DFT results

Compound & Space group & System & Method & Remark & Result \\
\hline
orthorhombic BiLa4Mg4As3O2 & No. 38 & - & r2SCAN+D3(BJ)-ATM & - & D(E) averaged from about 0.4 eV below to about 0.4 eV above EF 0.441 states/eV per atom \\
monoclinic Ti3ZrHf4O4 & No. 8 & under biaxial strain of +1.6% in the (010) plane & TM & - & D(E) averaged from about 0.4 eV below to about 0.4 eV above EF 0.355 states/eV per atom \\
cubic VHf & No. 221 & ↑↑↓↓ spin order & r2SCAN & - & D(E) averaged from about 0.4 eV below to about 0.4 eV above EF 0.590 states/eV per atom; maximum site-projected spin moment 2.241 μB \\
orthorhombic Re2TaWTe8 & No. 44 & - & LDA & doubtful: the average over energy may be far from the value at the Fermi level itself, and can even change the other way & D(E) averaged from about 0.4 eV below to about 0.4 eV above EF 0.577 states/eV per atom \\
orthorhombic NbC & No. 71 & - & HSE06 & - & D(E) averaged from about 0.4 eV below to about 0.4 eV above EF 0.293 states/eV per atom \\
Ag2SiTe3 & Cm & - & MGGAC & - & D(E) averaged from about 0.4 eV below to about 0.4 eV above EF 0.323 states/eV per atom \\
orthorhombic Ru4Zr2NbGe2Si2 & No. 71 & - & optB88-vdW & - & D(E) averaged from about 0.4 eV below to about 0.4 eV above EF 0.573 states/eV per atom \\
hexagonal Fe6TiGe4Si2 & No. 191 & -1.5% uniaxial deformation along [1-100] & r2SCAN & doubtful: the run may have ended in a false, metastable or unconverged electronic or spin state & D(E) averaged from about 0.4 eV below to about 0.4 eV above EF 0.550 states/eV per atom; maximum site-projected spin moment 2.350 μB \\
Ti9O17 & P-1 & -2% biaxial strain in the (010) plane & HSE06 & doubtful: the cell isn't fully relaxed & D(E) averaged from about 0.4 eV below to about 0.4 eV above EF 0.272 states/eV per atom; strain energy 9.348 meV/atom; average of the two in-plane principal stresses (tension taken as positive) -6.220 GPa \\
monoclinic BiSn4In4Sb3 & No. 8 & - & PBEsol & - & D(E) averaged from about 0.4 eV below to about 0.4 eV above EF 0.434 states/eV per atom; total energy with respect to the P3m1-ordered phase -0.343 meV/atom \\
monoclinic RhRu5 & No. 12 & under biaxial strain of -2.4% in the (001) plane & HSE06 & - & D(E) averaged from about 0.4 eV below to about 0.4 eV above EF 0.669 states/eV per atom \\
Hf3ZrFe4 & I4/mmm & I4/mmm order with 50% unlike pairs & LAK & - & D(E) averaged from about 0.4 eV below to about 0.4 eV above EF 0.239 states/eV per atom \\
trigonal SnTeSe & No. 156 & - & LDA & - & D(E) averaged from about 0.4 eV below to about 0.4 eV above EF 0.356 states/eV per atom \\
YSc3Sb3Te & Immm & Immm order with 50% unlike pairs & r2SCAN & - & D(E) averaged from about 0.4 eV below to about 0.4 eV above EF 0.363 states/eV per atom; total energy with respect to the Amm2-ordered phase 15.12 meV/atom \\
hexagonal Ta3WSe8 & No. 187 & - & vdW-DF2 & - & D(E) averaged from about 0.4 eV below to about 0.4 eV above EF 0.572 states/eV per atom \\
trigonal Al2Co6Ni3Ir & No. 156 & - & r2SCAN & - & D(E) averaged from about 0.4 eV below to about 0.4 eV above EF 0.865 states/eV per atom; near-EF spin polarization -58.02 %; maximum site-projected spin moment 1.989 μB \\
orthorhombic CoGe2 & No. 64 & +2% [100] uniaxial strain, lateral dimensions fixed & r2SCAN & - & D(E) averaged from about 0.4 eV below to about 0.4 eV above EF 0.408 states/eV per atom; strain energy 4.041 meV/atom; σ (uniaxial, tension positive) 4.607 GPa \\
orthorhombic Ru4Hf3Ge4 & No. 71 & fixed Hf3Ni4Ge4 cell & PBEsol & - & D(E) averaged from about 0.4 eV below to about 0.4 eV above EF 0.555 states/eV per atom \\
Cu3AsTe4 & Pmn21 & - & MS-PBEl & - & D(E) averaged from about 0.4 eV below to about 0.4 eV above EF 0.412 states/eV per atom \\
tetragonal AlPd3Mn2 & No. 99 & AFM, alternating (101) planes & PBEsol & - & D(E) averaged from about 0.4 eV below to about 0.4 eV above EF 0.543 states/eV per atom; maximum site-projected spin moment 3.578 μB; energy relative to the FM-initialized state -172.1 meV per Mn atom \\
tetragonal Zn4AuAgCu6 & No. 139 & - & r2SCAN+rVV10 & - & D(E) averaged from about 0.4 eV below to about 0.4 eV above EF 0.261 states/eV per atom \\
NbCo2 & P63/mmc & -4.5% biaxial strain in the (10-10) plane, other dimensions held & r2SCAN & - & D(E) averaged from about 0.4 eV below to about 0.4 eV above EF 1.230 states/eV per atom; near-EF spin polarization -10.98 %; maximum site-projected spin moment 1.563 μB \\
orthorhombic Mo2NbZrSi2 & No. 31 & - & r2SCAN & - & D(E) averaged from about 0.4 eV below to about 0.4 eV above EF 0.560 states/eV per atom; isotropic shear modulus μ (Hill approximation) 110.3 GPa; Young's modulus (Voigt–Reuss–Hill average) 280.6 GPa; VRH Poisson's ratio 0.272; longitudinal wave speed cL in a polycrystal 6.893 km s⁻¹; polycrystalline transverse sound velocity 3.859 km s⁻¹ \\
orthorhombic CuAl3W10Ti2 & No. 42 & under biaxial strain of +3% in the (001) plane & HISS & - & D(E) averaged from about 0.4 eV below to about 0.4 eV above EF 0.550 states/eV per atom \\